First-principles data

Crystal  System  Method  Remark  Result
amorphous HfO2 with 6.7 F per nm²  reaction HfCl4 → HfCl3* + Cl*, 1.19 nm² cell, gas at 10 Pa  transition-state theory on ωB97M-V//r2SCAN+rVV10  r2SCAN+rVV10 missed its lab check on sticking probabilities; a lower path may exist; an unconfirmed saddle; includes a rearrangement of the surface; one patch of a glass that a learned potential made; the saddle may be that of another motion; the slab has a lower form; with estimated vibrations  Arrhenius activation energy of the reaction from the adsorbed state at 250 °C 0.55 eV; log10 k<sub>fwd</sub> (k<sub>fwd</sub> in s⁻¹, adsorbed reactant) at 250 °C 7.5; log10 of the one-way (forward) rate per site in s⁻¹ at 250 °C, with no reverse reaction 4.1
OH-terminated amorphous SiO<sub>2</sub> (4.1 OH nm⁻²)  reaction O-H* + MoO2Cl2 → O-MoO2Cl* + HCl at a full inhibitor layer of octylphosphonic acid (bound by OctPO3H2 + OH* → PC8H18O3* + H2O; 4.1 per nm²), less one molecule per cell,, 1.45 nm² supercell, gas pressure 10 Pa  transition-state theory on ωB97M-V//r2SCAN+rVV10  not checked against measurements; from a constrained structure, not a true saddle; one patch of a glass that a learned potential made; the reference layer relaxed to a lower form; the slab has a lower form; the top may be a constrained point on the way into the layer; with estimated vibrations  Arrhenius activation energy of the reaction from the adsorbed state at 400 °C 0.19 eV; log10 k<sub>fwd</sub> (k<sub>fwd</sub> in s⁻¹, adsorbed reactant) at 400 °C 10.7; log10 of the rate constant of the reverse reaction in s⁻¹ at 400 °C 9.9; log10 γ (γ = reaction probability per collision) at 400 °C -3.5
pristine W(110)  reaction Hf(MeCp)2Me(OMe) → C14H19HfO* + H* (by C-H scission; Hf(MeCp)2Me(OMe) = methoxo(methyl)bis(methylcyclopentadienyl)hafnium) at a full inhibitor layer of aniline (bound by aniline → C6H6N* + ½ H2; 2.7 per nm²), 1.48 nm² supercell, gas pressure 10 Pa  transition-state theory on r2SCAN+rVV10  not checked against measurements; with estimated vibrations  Arrhenius activation energy of the reaction from the adsorbed state at 250 °C 0.62 eV; log10(A / s⁻¹) for the reaction from the adsorbed state at 250 °C 10.7; log10 k<sub>fwd</sub> (k<sub>fwd</sub> in s⁻¹, adsorbed reactant) at 250 °C 4.7; log10 of the rate constant of the reverse reaction in s⁻¹ at 250 °C 3.8; log10 γ (γ = reaction probability per collision) at 250 °C -5.5
pristine Cu(111)  reaction Mo(PhEt)2 → MoC8H10* + C8H10* (Mo(PhEt)2 = bis(ethylbenzene)molybdenum), 1.48 nm² supercell, gas pressure 10 Pa  transition-state theory on rev-vdW-DF2//r2SCAN+rVV10  this method missed its lab check on sticking probabilities; crowded by its periodic images; the adsorbed molecule is an ion; the path was followed in a higher electronic state; the saddle may be that of another motion; with estimated vibrations  Arrhenius activation energy of the reaction from the adsorbed state at 250 °C 1.51 eV; log10 k<sub>fwd</sub> (k<sub>fwd</sub> in s⁻¹, adsorbed reactant) at 250 °C -1.8
pristine TiN(100)  reaction Mo(cht)(CO)3 → Mo(cht)(CO)2* + CO* (and then CO leaves to the gas; Mo(cht)(CO)3 = tricarbonyl(cycloheptatriene)molybdenum) at a full inhibitor layer of acetylacetone (enol) (bound by Hacac → C5H7O2* + ½ H2; 3.4 per nm²), less one molecule per cell,, 1.78 nm² supercell, gas pressure 10 Pa  transition-state theory on rev-vdW-DF2//r2SCAN+rVV10  not checked against measurements; a spectator ligand has slipped on or left its metal; with estimated vibrations  Arrhenius activation energy of the reaction from the adsorbed state at 250 °C 1.29 eV; log10 k<sub>fwd</sub> (k<sub>fwd</sub> in s⁻¹, adsorbed reactant) at 250 °C 0.7; log10 of the rate constant of the reverse reaction in s⁻¹ at 250 °C 7.0; Arrhenius desorption energy E<sub>des</sub> of the gaseous product, T = 250 °C 0.84 eV; log10[k<sub>des</sub>(product) (s⁻¹)] at 250 °C 7.7; log10 γ (γ = reaction probability per collision) at 250 °C -17.0
pristine Ru(0001)  reaction HfCp2Me2 → C12H15Hf* + H* (by C-H scission; HfCp2Me2 = bis(cyclopentadienyl)dimethylhafnium) at a full inhibitor layer of butanethiol (bound by BuSH → C4H9S* + ½ H2; 5.7 per nm²), 1.57 nm² supercell, gas pressure 10 Pa  transition-state theory on optB88-vdW//r2SCAN+rVV10  not checked against measurements; from a constrained structure, not a true saddle; the inhibitors move aside, over an unknown barrier; with estimated vibrations  Arrhenius activation energy of the reaction from the adsorbed state at 250 °C 5.41 eV; log10 k<sub>fwd</sub> (k<sub>fwd</sub> in s⁻¹, adsorbed reactant) at 250 °C -41.5; log10 γ (γ = reaction probability per collision) at 250 °C -53.4
pristine NiAl(110)  reaction MoO2Cl2 → MoO2Cl* + Cl* at a full inhibitor layer of butanethiol (bound by BuSH → C4H9S* + ½ H2; 6.5 per nm²), 0.92 nm² supercell, gas pressure 10 Pa  transition-state theory on rev-vdW-DF2//r2SCAN+rVV10  not checked against measurements; an inhibitor lifts off the surface, over an unknown barrier; from a constrained structure, not a true saddle; includes a rearrangement of the surface; the inhibitors move aside, over an unknown barrier; the top may be a constrained point on the way into the layer; with estimated vibrations  Arrhenius activation energy of the reaction from the adsorbed state at 400 °C 1.22 eV; log10 k<sub>fwd</sub> (k<sub>fwd</sub> in s⁻¹, adsorbed reactant) at 400 °C 2.1; log10 of the one-way (forward) rate per site in s⁻¹ at 400 °C, with no reverse reaction -7.2
Cl-terminated Si(100)-(2×1), one Cl per surface dimer atom  reaction MoOCl4 → MoOCl4 (which only trades Cl with the surface, and is left with no bond to it), 1.18 nm² supercell, gas pressure 10 Pa  transition-state theory on optB88-vdW//r2SCAN+rVV10  r2SCAN+rVV10 missed its lab check on sticking probabilities; the saddle covers only part of the step  Arrhenius activation energy of the reaction from the adsorbed state at 250 °C 0.96 eV; log10 k<sub>fwd</sub> (k<sub>fwd</sub> in s⁻¹, adsorbed reactant) at 250 °C 2.5; log10 of the one-way (forward) rate per site in s⁻¹ at 250 °C, with no reverse reaction -5.4
amorphous Si3N4 with 4.3 NH2 and 4.3 NH per nm², carrying the product of N-H* + MoO2(acac)2 → N-MoO2(acac)* + Hacac  reaction MoO2(acac)* + H2 → MoHO2* + Hacac, 2.33 nm² cell, gas at 10 Pa  transition-state theory on rev-vdW-DF2//r2SCAN+rVV10  not checked against measurements; its edge-sharing tetrahedra may be unusually reactive; one patch of a glass that a learned potential made; the precursor's own reaction is doubtful; the reference surface relaxed to a lower form; the slab has a lower form  Arrhenius activation energy of the reaction from the adsorbed state at 250 °C 1.32 eV; log10 k<sub>fwd</sub> (k<sub>fwd</sub> in s⁻¹, adsorbed reactant) at 250 °C -2.5; log10 of the rate constant of the reverse reaction in s⁻¹ at 250 °C 10.7; log10 γ (γ = reaction probability per collision) at 250 °C -15.2
pristine amorphous Al<sub>2</sub>O<sub>3</sub>  reaction Ru(tmm)(CO)3 → Ru(tmm)(CO)2* + CO (Ru(tmm)(CO)3 = tricarbonyl(trimethylenemethane)ruthenium), 1.11 nm² supercell, gas pressure 10 Pa  transition-state theory on r2SCAN+rVV10  this method missed its lab check on sticking probabilities; one patch of a glass that a learned potential made; the adsorbed molecule has a nearly broken bond  Arrhenius activation energy of the reaction from the adsorbed state at 250 °C 1.40 eV; log10(A / s⁻¹) for the reaction from the adsorbed state at 250 °C 14.7; log10 k<sub>fwd</sub> (k<sub>fwd</sub> in s⁻¹, adsorbed reactant) at 250 °C 1.3
Mo(110)-(2×1)-O (0.5 ML, threefold hollow sites)  reaction MoO2Cl2 → MoO2Cl* + Cl* at a full inhibitor layer of (dimethylamino)trimethylsilane (bound by SiMe3(NMe2) → SiC3H9* + C2H6N*; 1.1 per nm²), 1.82 nm² supercell, gas pressure 10 Pa  transition-state theory on optB88-vdW//r2SCAN+rVV10  not checked against measurements; from a constrained structure, not a true saddle; the inhibitors move aside, over an unknown barrier; with estimated vibrations  Arrhenius activation energy of the reaction from the adsorbed state at 400 °C 0.20 eV; log10 k<sub>fwd</sub> (k<sub>fwd</sub> in s⁻¹, adsorbed reactant) at 400 °C 11.7; log10 of the rate constant of the reverse reaction in s⁻¹ at 400 °C 12.2; log10 of the one-way (forward) rate per site in s⁻¹ at 400 °C, with no reverse reaction 4.2